Calculations on a free-standing 2D crystal of 4H-SnS2 (5 layers) with MACE-MPA-0+D3(BJ) (machine-learned potential) yield a cleavage energy of 0.4 J/m2.
With PBE+D3(BJ), we obtain for a free-standing 2D crystal of MoSSe [Imm2] (2 layers) a cleavage energy of 0.6 J/m2.
Calculations on a free-standing 2D crystal of TiSn2S3Se3 [R3] (3 layers) with PBE+D3(BJ) yield a cleavage energy of 0.4 J/m2.
With DFT-LDA, we obtain for a free-standing 2D crystal of BiSbS3 [R3m] (2 layers) a cleavage energy of 0.2 J/m2.
Calculations on a free-standing 2D crystal of ordered In0.5Ga0.5Se [R3m] (2 layers) with PET-OMAD-S+D3(BJ) (machine-learned potential) yield a cleavage energy of 0.5 J/m2.
Calculations on a free-standing 2D crystal of β-PbO [Pbcm] (3 layers) with DFT-LDA yield a cleavage energy of 0.3 J/m2.
Calculations on a sheet of rhombohedral Bi2Se3 [R-3m] (2 layers) with SevenNet-l3i5+D3(BJ) (machine-learned potential) yield a cleavage energy of 0.4 J/m2.
Calculations on a sheet of SnPtS2Se2 [C2/m] (2 layers) with PBE+D3(BJ) yield a cleavage energy of 0.5 J/m2.
With PBE+D3(BJ), we obtain for a free-standing 2D crystal of ordered MoSe0.5S1.5 [Cm] (1 layer) a cleavage energy of 0.5 J/m2.
With PET-OMat-S+D3(BJ) (machine-learned potential), we obtain for a free-standing 2D crystal of AlCl3 [C2/m] (2 layers) a cleavage energy of 0.2 J/m2.
With PBE+D3(BJ), we obtain for a free-standing 2D crystal of tetradymite-type Bi2SeTe2 [R-3m] (1 layer) a cleavage energy of 0.4 J/m2.
With PBE+D3(BJ), we obtain for a free-standing 2D crystal of ordered GaTe0.5Se0.5 [R3m] (3 layers) a cleavage energy of 0.3 J/m2.
Calculations on a free-standing 2D crystal of WMoVS6 [Cm] (2 layers) with vdW-DF-cx yield a cleavage energy of 0.5 J/m2.
Calculations on a sheet of ScSbSe2Te [R3m] (1 layer) with DFT-LDA yield a cleavage energy of 0.3 J/m2.
With PBE+D3(BJ), we obtain for a free-standing 2D crystal of tetragonal FeTe (2 layers) a cleavage energy of 0.6 J/m2.
Calculations on a free-standing 2D crystal of CuAlI4 [C2/m] (3 layers) with PET-OMAD-S+D3(BJ) (machine-learned potential) yield a cleavage energy of 0.5 J/m2.
With rev-vdW-DF2, we obtain for a sheet of Ge2NI [Pmn21] (1 layer) a cleavage energy of 0.3 J/m2.
Calculations on a free-standing 2D crystal of ZrSnS4 [P2/m] (1 layer) with MACE-MPA-0+D3(BJ) (machine-learned potential) yield a cleavage energy of 0.4 J/m2.
With PBE+D3(BJ), we obtain for a free-standing 2D crystal of GaS [P-6m2] (4 layers) a cleavage energy of 0.3 J/m2.
With PBE+D3(BJ), we obtain for a sheet of NbWS4 [Pmma] (1 layer) a cleavage energy of 0.6 J/m2.
Calculations on a free-standing 2D crystal of SnGeS2Se2 [Cm] (1 layer) with PET-MAD-S 1.6+D3(BJ) (machine-learned potential) yield a cleavage energy of 0.3 J/m2.
Calculations on a free-standing 2D crystal of GeSb2STe3 [R3m] (1 layer) with r2SCAN+rVV10 yield a cleavage energy of 0.3 J/m2.
Calculations on a sheet of 4H-CdI2 [P63mc] (2 layers) with r2SCAN+D3(BJ) yield a cleavage energy of 0.2 J/m2.
With rVV10, we obtain for a free-standing 2D crystal of 3R-NbS2 (3 layers) a cleavage energy of 0.5 J/m2.